First-principles data

We ran LAK on r2SCAN geometries on a Ga atom (bonded to 5 O; 3.35 Å from the defect) at interstitial H (charge -1; as a hydroxyl; nearest metals In at 2.5 Å, In at 2.5 Å, In at 2.6 Å, In at 2.8 Å and Ga at 3.0 Å) in amorphous ternary oxide containing indium and gallium in a mole ratio of 1 to 1 (remark: such values missed their lab check; a learned potential made the glass; metals trap two of the electrons, and in HSE06 such forms are almost never as stable as charge +1; includes a lasting rearrangement of the glass) and found that its ⁷¹Ga QCC (C_Q) is -31.6 MHz.
We ran HSE06 on a silver interstitial defect in fluorite CaF2 (remark: a lower state may be missing; the guest may have taken a host atom's site; less sure for a partly filled d or f shell; the host's gap may be too narrow; this method missed its lab check) and found that its (+/-) thermodynamic transition level above the valence band edge is 7.47 eV and its (+/-) thermodynamic transition level below the conduction band edge is 1.97 eV.
When the gas-phase reaction Ga(triaz) → Ga + triaz (triaz: 1,3-diisopropyltriazenido) is calculated with a collision-limit estimate on CCSD(T)//PBE0-D3(BJ) (remark: not checked against measurements; the program warned about an electronic state), the common logarithm of an upper bound on the high-pressure-limit rate constant in s⁻¹ at 200 °C is -20.5, the common logarithm of an upper bound on the high-pressure-limit rate constant in s⁻¹ at 300 °C is -13.9 and the common logarithm of an upper bound on the high-pressure-limit rate constant in s⁻¹ at 400 °C is -9.3.
We ran LAK on r2SCAN geometries on an O atom (bonded to 4 In; 3.10 Å from the defect) at an O vacancy with one H 2.5 Å away (charge -1; as H on metal; the missing O was bonded to 3 In; the metals nearest to the vacant site are In at 1.7 Å, In at 2.0 Å, In at 2.5 Å, In at 3.3 Å and In at 4.0 Å) in amorphous-phase In2O3 (remark: such values missed their lab check; a learned potential made the glass; it may ionize in a larger cell; metals trap two of the electrons, and in HSE06 such forms are almost never as stable as charge +1) and found that its electric quadrupole coupling constant C_Q of the O-17 nucleus is 1.60 MHz.
When Ta(HCl)NCl3* → TaNCl3* + HCl* on TaN(10-11) (ε phase, N-term.) is calculated with harmonic transition-state theory on optB88-vdW//rev-vdW-DF2 (remark: the same calculation in rev-vdW-DF2 missed its lab check on barriers; a reactant or product has no intact minimum), the log10 of the forward rate constant in s⁻¹ at 200 °C is 11.8, the log10 of the forward rate constant in s⁻¹ at 300 °C is 12.1 and the log10 of the forward rate constant in s⁻¹ at 400 °C is 12.3.
We ran G0W0@ωB97X-D3(BJ)//ωB97X-D3(BJ) on gaseous Hf(OMe)2 (name: dimethoxohafnium) (remark: not checked against measurements) and found that its binding energy of occupied level 1 counted down from the HOMO, degenerate levels counted once is 6.6 eV, its binding energy of occupied level 2 counted down from the HOMO, degenerate levels counted once is 10.8 eV, its binding energy of occupied level 3 counted down from the HOMO, degenerate levels counted once is 11.3 eV, its binding energy of occupied level 4 counted down from the HOMO, degenerate levels counted once is 14.7 eV, its binding energy of occupied level 5 counted down from the HOMO, degenerate levels counted once is 15.6 eV and its binding energy of occupied level 6 counted down from the HOMO, degenerate levels counted once is 16.2 eV.
When a single Ga atom adsorbed on monolayer 1T-HfS2 is calculated with r2SCAN+rVV10 (remark: this method missed its lab check on barriers; may depend on the cell and k-mesh), the hopping barrier along the easiest diffusion direction is 0.125 eV.
We ran PBEsol on HSE06 geometries on an oxygen-site vacancy next to aluminum at the hafnium position in ferroelectric orthorhombic HfO2 (charge 0, spin 1/2, on the O site with 4 Hf at a mean 2.18 Å, about C1 symmetry, nucleus: O with 4 Hf at 2.12 to 2.32 Å, 4.12 Å from the atom with the most spin) (remark: the electron may be partly the host's own; the sign means little, as η is near 1) and found that its ¹⁷O quadrupolar coupling constant CQ is -1.09 MHz.
When dissolved Pd in Mo2C (Pbcn) (rich limits set by the pure elements or spontaneous vacancies, ignoring other compounds) is calculated with RPBE on r2SCAN geometries (remark: not checked against measurements), the equilibrium activation energy for diffusion by the interstitial mechanism, relative to its most stable site (Mo-rich limit) is 4.63 eV and the equilibrium activation energy for diffusion by the interstitial mechanism, relative to its most stable site (C-rich limit) is 4.90 eV.
We ran r2SCAN ΔSCF on an O atom (of a hydroxyl; neighbours Ga at 1.96 Å (which has 5 O), Ga at 1.99 Å (5 O); H at 0.988 Å; 0.99 Å from the defect) at interstitial H (charge -1; as a hydroxyl; nearest metals Ga at 2.4 Å, Ga at 2.6 Å, Ga at 2.6 Å, Ga at 2.7 Å and Ga at 2.8 Å) in amorphous-phase Ga2O3 (remark: a learned potential made the glass; metals trap two of the electrons; includes a lasting rearrangement of the glass; without the cell's charged background, about 0.2 eV higher per unit of positive charge) and found that its O 1s XPS binding energy shift vs. the mean over O atoms in the defect-free film is 0.11 eV.
When the Ir(hfac)(CO)2* → Ir(hfac)(CO)* + CO* step on an iridium(111) surface precovered with 11.2 aluminum atoms per nm² (1.61 nm² cell, hfac: hexafluoroacetylacetonate) is calculated with rev-vdW-DF2 (remark: this method missed its lab check on clean surfaces' barriers; the surface itself rearranges; the search may have missed a lower arrangement of the layer), the ETS − E(gas-phase reactant) is -4.84 eV.
When an fcc Cu bicrystal with substitutional Ag at its Σ5 (210)[001] symmetric tilt boundary (one Ag atom per 0.14 nm² of boundary, pulled along its normal at 0 K with the lateral lattice held, 30-site bicrystal 3.6 Å across at its narrowest with boundaries 12 Å apart, strain counted from the clean bicrystal's length, tension positive) is calculated with r2SCAN, the normal component of stress at 0% extension is -5.4 GPa, the normal component of stress at 3% extension is 0.5 GPa, the normal component of stress at 6% extension is 5.6 GPa, the normal component of stress at 9% extension is 9.5 GPa, the normal component of stress at 12% extension is 12.6 GPa and the normal component of stress at 15% extension is 14.8 GPa.